DFT results

When an Al atom (in C4H10AlO4; bonded to 2 O, and to 3 O of the surface) of the adsorbed product of the step O-AlMe(OiPr)* + O3 → O-Al(OiPr)(OOOMe)* (earlier: AlMe2(OiPr) monomer binds at O-H and loses Me as CH4) on hydroxylated α-Al₂O₃(0001) (15.3 bridging OH/nm²) (adsorbed at a surface density of 0.73 × 10¹⁴ per cm²) is calculated with r2SCAN on r2SCAN+rVV10 geometries (remark: the product may have lower forms), the net Bader charge of the aluminum atom in the ground state is 2.49 e, the Bader charge on Al in the core-hole state, including the charge of the hole is 2.93 e and the change in adsorbate Bader electron population from the ground state to the core-hole state (overestimates electron transfer) is 0.30.